Computed values

SiO2(101) (α-cristobalite, 4.9 single silanols/nm²), reaction Ta-O-H* + SiH3(NiPr2) → Ta-O-SiH3* + HNiPr2 (next cycle's ligand exchange; following O-H* + TaCl5 → O-TaCl4* + HCl and then O-TaCl4* + H2O → O-TaCl3(OH)* + HCl and then O-TaCl3(OH)* + H2O → O-TaCl2(OH)2* + HCl and then O-TaCl2(OH)2* + H2O → O-TaCl(OH)3* + HCl and then O-TaCl(OH)3* + H2O → O-Ta(OH)4* + HCl; the grafted Ta is bonded to one O and one OH of the surface), 1.63 nm² surface cell by r2SCAN+rVV10 (remark: the saddle covers only a later part of the step) => calculated thin-slab Eg at the TS including surface states 5.67 eV
Ge(111), with one H on each top Ge atom, etch step (*Ge)GeHF2 + HF(g) + H2O(g) → *GeH + GeHF3(g) + H2O(g) (HF breaking the last Ge-Ge back bond, with H2O as the proton's relay), 1.25 nm² cell by r2SCAN+rVV10 (remark: its k-points omit Γ, so the gap may be too wide) => calculated E_gap (thin slab, incl. surface states, before reaction) 1.48 eV, calculated Eg of the thin slab at the TS, surface states included 1.50 eV, calculated band gap Eg of the thin slab after reaction (surface states included, any gas-phase product removed) 1.49 eV
Si0.5Ge0.5(100)-2×1 with one H saturating the dangling bond of each dimer atom, etch step (*Si)SiH3 + *Ge-H → *Si-*Ge + SiH4(g) (SiH4 leaving, with a neighbour's H; once the site has reacted with 2 H2), site: Si, initial bonds (Å): H 1.48, H 1.49, H 1.49, Si 2.35, bond broken: 2.35 Å, cell area: 1.22 nm² by r2SCAN+rVV10 (remark: its k-points omit Γ, so the gap may be too wide; one random arrangement of the alloy) => calculated E_gap (thin slab, incl. surface states, before reaction) 1.80 eV, calculated Eg of the thin slab at the TS, surface states included 0.72 eV
Si(100)-(2×1), with one OH and one H on each dimer, and every OH on the same side of the row, reaction O-H* + O-SiH3* → (O)2SiH2* + H2 (later ligand exchange; following O-H* + SiH3(NiPr2) → O-SiH3* + HNiPr2; the grafted Si is bonded to one O of the surface), 1.18 nm² cell by r2SCAN+rVV10 (remark: its k-points omit Γ, so the gap may be too wide) => calculated energy gap of the unreacted thin slab including surface states 1.54 eV, calculated thin-slab Eg at the TS including surface states 1.56 eV